- AlN, P on the N site, charge +1, spin 1/2, about C3v symmetry, nucleus: Al with 4 N at 1.86 to 1.92 Å, 4.79 Å from the atom with the most spin, mean of 3 alike: PBEsol on HSE06 geometries (remark: the isotropic part lacks core polarization) isotropic ²⁷Al HFCC 4.37 MHz, ²⁷Al dipolar hyperfine coupling b (A∥ = a_iso + 2b) 1.64 MHz
- hexagonal La2O3 [P-3m1, trigonal], Al on the La site, N↑ − N↓ equivalent to 1 μB at q = +1 and 0 μB at q = 0: DFT-r2SCAN (remark: such energies were too low in their lab check) Eem for electron capture at q = +1 (vertical, if radiative) 3.24 eV
- Hf0.5Zr0.5O2 (polar orthorhombic Pca2₁) doped with Gd on 6.25% of the cation sublattice and charge-balanced by vacancies on 1.56% of O sites, film orientation (111), +2% biaxial strain, Hf15Zr15Gd2O63 simulation cell, one quasi-random structure: r2SCAN+rVV10 crystal volume per cation-sublattice site 34.69 Å3, average polar anion displacement relative to the fluorite structure 0.251 Å, average biaxial film stress σf (compressive negative) 6.3 GPa
- Ru(0001) (clean surface), reaction [C6H17N2Si]* + RuCp2 → C5H5* + [C6H17N2Si]Ru(C5H5)* (RuCp2 = bis(cyclopentadienyl)ruthenium) at a full inhibitor layer of bis(dimethylamino)dimethylsilane (bound by SiMe2(NMe2)2 → SiC6H17N2* + ½ H2; 1.9 per nm²), less one molecule per cell,, at a gas pressure of 10 Pa, in a 1.57 nm² simulation cell: transition-state theory on optB88-vdW//r2SCAN+rVV10 (remark: not checked against measurements; from a constrained structure, not a true saddle; the product can fall back, so it assumes a further step that takes 1 s; with estimated vibrations) log10 of the site-normalized net reaction rate in s⁻¹ at 150 °C, with competing channels neglected -16.2, log10 of the site-normalized net reaction rate in s⁻¹ at 250 °C, with competing channels neglected -15.2, log10 of the site-normalized net reaction rate in s⁻¹ at 350 °C, with competing channels neglected -14.9
- Cl on O's site in amorphous In-Ga oxide (In:Ga = 3:1), at an O site originally bonded to Ga at 1.84 Å, Ga at 1.88 Å, In at 2.18 Å, Fermi level at the conduction band minimum, against ½Cl2 and ½O2: DD-PBE0 (remark: a learned potential made the glass; not checked against measurements; one site in one model) charged-state formation energy (q = +1) 2.57 eV
- (CH3)2NNH2* → CH3N(CH3)NH* + H* on the N-terminated ε-TaN(10-11) surface: rev-vdW-DF2 (remark: this method missed its lab check) forward barrier Ea,fwd, referenced to the adsorbed reactant 0.42 eV, transition-state level on the energy profile, with the gas-phase reactant as zero -1.64 eV
- amorphous HfO2 surface with an OH density of 6.7 nm⁻², reaction Hf(NMe2)4 → HfC8H24N4(H)* (in which the surface's O-H bond parts, with what it took from the surface in brackets; Hf(NMe2)4 = tetrakis(dimethylamido)hafnium) at a full inhibitor layer of trichloro(propyl)silane (bound by Si(nPr)Cl3 + H* → SiC3H7Cl2* + HCl; 2.5 per nm²), less one molecule per cell,, at a gas pressure of 10 Pa, in a 1.19 nm² simulation cell: transition-state theory on rev-vdW-DF2//r2SCAN+rVV10 (remark: not checked against measurements; one patch of a glass that a learned potential made; with estimated vibrations) base-10 logarithm of the unimolecular rate constant from the adsorbed state in s⁻¹ at 250 °C 10.8
- (101) surface of α-cristobalite SiO2 with a single-silanol density of 4.9 nm⁻², N atom (in C9H17HfN2; bonded to 2 C and Hf; accepting an H bond from O; one of 2 alike) of the adsorbed product of the step O-H* + HfCp(NMe2)3 → O-Hf(C5H5)(NMe2)2* + HNMe2, areal coverage of 0.61 per square nanometer: r2SCAN ΔSCF on r2SCAN+rVV10 geometries (remark: not checked against measurements; the product may have lower forms) ΔEB(N 1s) relative to N bound to one Hf and 2 C in gaseous (C5H5)Hf[N(CH3)2]3 0.53 eV, N 1s BE shift (initial-state only, vs. N bound to 2 C and Hf in CpHf(NMe2)3 gas) 1.01 eV, final-state (relaxation) contribution to the N 1s binding-energy shift vs N bound to 2 C and one Hf in gaseous CpHf(NMe2)3 -0.48 eV
- diamond cubic Si [Fd-3m], Ag on Si's site, net spin 2 μB at charge +1 and 1 μB at charge 0: HISS (remark: the spin is unsure; such values missed their lab check) Eem for electron capture at q = +1 (vertical, if radiative) 0.93 eV, Franck-Condon photoionization energy for electron release from charge 0 1.15 eV, vertical emission energy for radiative hole capture at charge state 0 0.27 eV, vertical optical transition energy for hole ionization at q = +1 0.49 eV
- Ti_Hf substitutional defect in the TiN(001)/m-HfO2(010)/TiN(001) heterostructure with 3.7 O/nm² in excess, in monoclinic HfO2, 10.6 Å from the outermost electrode layer at interface 2, site with 7 O nearest neighbours, areal density 9.4×10¹³ cm⁻²: DFT-r2SCAN (remark: one site in one model) charge state of the defect when the electrode sets the Fermi level 0.00 e, electrons donated by the defect to the electrode (Bader) -0.01, Bader partial charge of Ti 2.35 e, minimum bond length at the Ti atom (Ti–O bond) 1.87 Å
- the product complex of the gas-phase protolysis Ir(acac)(CO)2 + HI → IrI(CO)2 + Hacac, singlet; Hacac: acetylacetone (enol), acac: acetylacetonate: r2SCAN-D4//ωB97X-D3(BJ) (remark: not checked against measurements) H_rel (298 K, separated reactants as zero) -61.8 kJ/mol
- the gas-phase dissociative electron attachment e⁻ + SiClBr → SiBr + Cl⁻: CCSD(T)//ωB97X-D3(BJ) (remark: not checked against measurements) thermodynamic threshold (T = 0 K) 0.82 eV
- atomic Si on the Al(111) surface, 2.0 Si atoms/nm², most stable site: rev-vdW-DF2 (remark: this method missed its lab check on pure metals) adsorption energy (Si taken from solid Si, negative if exothermic) 0.62 eV
- anatase (TiO2), H on the O site, dopant-favourable growth limit, (Δμ_H, Δμ_O) = (-0.71, -3.99) eV with respect to the elements: r2SCAN with HSE06 band edges (remark: not checked against measurements) defect formation energy ΔHD,q (q = +1, EF = EV) -2.46 eV, defect formation enthalpy with the Fermi energy at midgap -0.64 eV
- β-Si3N4(0001) slab carrying 6.0 OH and 6.0 NH surface groups per nm², reaction C4H12NSi* + H2O → C4H13NOSi + H* at a full inhibitor layer of bis(dimethylamino)dimethylsilane (bound by SiMe2(NMe2)2 + H* → SiC4H12N* + C2H7N; 2.0 per nm²), at a gas pressure of 10 Pa, in a 1.50 nm² simulation cell: transition-state theory on ωB97M-V//r2SCAN+rVV10 (remark: r2SCAN+rVV10 missed its lab check on layers' densities and losses; the slab has a lower form) log10 of the site-normalized net reaction rate in s⁻¹ at 150 °C, with competing channels neglected -14.9, log10 of the site-normalized net reaction rate in s⁻¹ at 250 °C, with competing channels neglected -12.2, log10 of the site-normalized net reaction rate in s⁻¹ at 350 °C, with competing channels neglected -10.3, log10 of the site-normalized net reaction rate in s⁻¹ at 450 °C, with competing channels neglected -9.0
- gas-phase dissociation GaMe(iBu) → GaMe + iBu: r2SCAN-D4//ωB97X-D3(BJ) (remark: not checked against measurements) ΔE_diss(0 K) 1.29 eV
- the gas-phase dissociative ionization e⁻ + Mo(NH2)4 → Mo(NH2)3⁺ + NH2 + 2 e⁻: CCSD(T)//ωB97X-D3(BJ) (remark: not checked against measurements) thermodynamic threshold (T = 0 K) 9.73 eV
- a-In–Ga–Zn–O with cation ratio In:Ga:Zn = 4:1:1, O atom (bonded to 3 In and 1 Zn; 3.12 Å from the defect) at an O vacancy (charge 0; the missing O was bonded to 4 In; nearest metals In at 1.6 Å, In at 2.0 Å, In at 2.2 Å, In at 2.6 Å and Ga at 3.7 Å): LAK on r2SCAN geometries (remark: such values missed their lab check; a learned potential made the glass; it may ionize in a larger cell) ¹⁷O C_Q 2.19 MHz
- Si27C18O45H54 model of organosilicate glass (SiCOH) with a methyl-to-silicon ratio of 2:3, reaction Si-O + H2S → Si-SH + H-O of one molecule with one Si-O bond, attack on Si bonded to 4 O, cleaving one typical 1.62 Å bond to O that bridges 2 Si at 139°: transition-state theory on r2SCAN+rVV10 (remark: not checked against measurements; the glass is a bond-switching model; rough, as the saddle's unstable mode wasn't resolved; no tunnelling or back reaction) log₁₀(k0/s⁻¹) at 900 °C, with the zero-point term absorbed into the prefactor k0 11.0
- unsupported ultrathin film of alpha-phase Al2O3 (corundum, R-3c) consisting of 8 cation layers parallel to (01-12), Miller indices referred to a 4.8 × 4.8 × 13.0 Å cell, 1 H2O adsorbed per 24 Å² surface cell on each side: r2SCAN on r2SCAN+rVV10 geometries (remark: not checked against measurements; sensitive to the arrangement of H) unsigned vacuum potential jump ΔV_vac between opposite faces 0.01 eV
- a-In–Ga–Zn–O with cation ratio In:Ga:Zn = 1:3:2, In atom (bonded to 6 O; 3.51 Å from the defect) at an O vacancy (charge 0; the missing O was bonded to 1 In and 2 Ga; nearest metals Ga at 1.5 Å, Ga at 1.6 Å, In at 2.7 Å, Zn at 3.3 Å and In at 3.5 Å): DFT-r2SCAN (remark: not checked against measurements; a learned potential made the glass; with the core hole its sign may differ) In 1s XPS binding energy shift (initial-state approximation) referenced to the mean of all In sites in the defect-free film -0.06 eV, initial-state contribution to the In 1s binding energy shift, referenced to the same atom with no defect present 0.00 eV
- oxygen vacancy in amorphous mixed Ga–Zn oxide, metal ratio Ga:Zn = 1:5, 150-atom model no. 2, EF = E_CBM, chemical potential from ½O2: DFT-r2SCAN (remark: a learned potential made the glass; not checked against measurements) E_f + Em (lowest formation energy, long-range migration barrier), q = +2 4.04 eV
- aqueous cleavage of the Si-Cl bond of Si(SiH3)3-Cl (a cluster model of silicon after a halogen's etch) by water (helped by NH4⁺), with 3 extra water molecules treated explicitly, 1 mol L⁻¹ etchant, direct pathway involving no adduct: ωB97M-V/SMD//B3LYP-D4 (remark: this method missed its lab check) gas-phase electronic contribution to ΔG‡ at 25 °C 127.0 kJ/mol, implicit solvation contribution to the free energy barrier at 25 °C -142.7 kJ/mol, zero-point energy contribution to the Gibbs free energy of activation at 25 °C 3.4 kJ/mol, thermal enthalpy component of the free energy barrier at 25 °C -3.3 kJ/mol, entropic contribution (−TΔS‡) to the Gibbs free energy of activation at 25 °C 61.7 kJ/mol
- Ca-alloyed SrTiO3 perovskite with 4 Ca on the Sr sublattice per 8 formula units, single SQS, (001) film under +2% biaxial strain, space group Pm, pseudocubic axes a ≤ b: DFT-PBEsol (remark: the same calculation in PBEsol on the r2SCAN+rVV10 structure missed its lab check; for one orientation of the dopants) aa component of the electronic dielectric tensor 5.32, electronic dielectric constant ε∞ along b 5.57, optical-frequency dielectric constant for E ∥ c 5.87
- rearranged form of fluorinated β-Ga2O3(010), with terminal F and bridging F, after replacing 1.5 O per nm² by 2 F each, removal of one surface atom as GaF3(g), periodic surface cell, 1.37 nm² in area: r2SCAN+rVV10 (remark: not checked against measurements; an upper bound) lowest-energy removal cost among the sites examined, any ligands taken off the surface 3.30 eV
- amorphous In-Ga oxide (In:Ga = 1:2), O atom (bonded to 1 In and 3 Ga; 3.50 Å from the defect) at interstitial H (charge +1; as a hydroxyl; nearest metals Ga at 2.5 Å, Ga at 2.6 Å, In at 2.7 Å, Ga at 2.7 Å and In at 2.9 Å): DFT-r2SCAN (remark: not checked against measurements; a learned potential made the glass; includes a lasting rearrangement of the glass; without the cell's charged background, about 0.2 eV higher per unit of positive charge; with the core hole its sign may differ) O 1s XPS binding energy shift (initial-state approximation) referenced to the mean of all O sites in the defect-free film -0.02 eV, initial-state contribution to the O 1s binding energy shift, referenced to the same atom with no defect present 0.06 eV
- interstitial H in amorphous In-Ga-Zn oxide (In:Ga:Zn = 2:2:1), charge +1, as a hydroxyl whose O is bonded to Ga at 1.91 Å, Zn at 2.08 Å, with the next O 2.05 Å from H: DFT-r2SCAN (remark: a learned potential made the glass; this method's wavenumbers just missed their lab check) O-H stretching frequency in the harmonic approximation 3598 cm⁻¹, d(O–H) 0.971 Å, H Bader charge 0.59 e
- gaseous CH2CCCCH2, 10 Pa in 100 Pa of N2: unimolecular rate theory on r2SCAN-D4//PBE0-D3(BJ) (remark: the same calculation in ωB97M-V missed its lab check on main-group rates; faster routes may be missing) common logarithm of the upper bound to the total one-step unimolecular thermal decomposition rate in s⁻¹ at 100 °C -29.3, common logarithm of the upper bound to the total one-step unimolecular thermal decomposition rate in s⁻¹ at 200 °C -19.5, common logarithm of the upper bound to the total one-step unimolecular thermal decomposition rate in s⁻¹ at 300 °C -13.0, common logarithm of the upper bound to the total one-step unimolecular thermal decomposition rate in s⁻¹ at 400 °C -8.5, temperature giving an upper bound of 0.01 s⁻¹ on the total first-order rate constant for one-step unimolecular decomposition 630 °C
- bare Co(0001), ordered monolayer of the phosphonic acid C11H25O3P (R-PO(OH)2 → RPO3H* + ½ H2, R = undecyl): rev-vdW-DF2 (remark: not checked against measurements; a small difference, which magnifies errors) reaction energy ΔEr per molecule inserted into the monolayer (from 3.17 to 3.81 molecules/nm², negative if downhill) -2.4 eV, reaction energy ΔEr per molecule inserted into the monolayer (from 3.81 to 4.76 molecules/nm², negative if downhill) -3.0 eV
- polar orthorhombic (Pca21) HfO2 with 75% Zr on the cation sites, the dopants filling adjacent cation planes in turn, normal to the a axis, zero stress, Zr24Hf8O64 supercell, homogeneous switching with the polar and spacer layers exchanging roles: r2SCAN+rVV10 (remark: not checked against measurements) relative energy of the reversed state (initial state = 0, dopants not redistributed) 0.0 meV per formula unit, half of the polarisation reversal 2P_s along the c-axis 53.8 μC/cm²
- chlorine-passivated silicon (001) surface with 2×1 periodicity, reaction PH3(g) + Cl* → PH2* + HCl(g) (exchange with a surface group; the two bonds swap partners) at a surface Ge atom next to Si, slab model with a 2.36 nm² lateral cell: ωB97M-V//r2SCAN+rVV10 (remark: not checked against measurements; includes a rearrangement after desorption) energy needed to release the adsorbed product into the gas phase -0.24 eV
- a-InGaZnO4 cooled at a rate of 270 × 10¹² K/s, Ga atom (with a share of the trapped electrons; neighbours O at 1.88, 1.88 and 1.93 Å; nearest metal In at 2.64 Å; 2.56 Å from the defect) at interstitial H (charge -1; as a hydroxyl; nearest metals Zn at 2.4 Å, Zn at 2.4 Å, In at 2.5 Å, Ga at 2.6 Å and In at 2.6 Å): DFT-r2SCAN (remark: a learned potential made the glass; metals trap two of the electrons, and in HSE06 such forms are almost never as stable as charge +1) change in s-orbital occupation in the atomic sphere relative to the same atom in the defect-free structure 0.07